Calculated properties

* ScRu₂Ga₂ intermetallic (P4/mbm, #127), neutral antisite Sc on the Ru sublattice, 30-atom simulation cell, with respect to the elemental phases: HSE06 (remark: doubtful: it includes the strain energy of another functional's geometry) formation energy 0.97 eV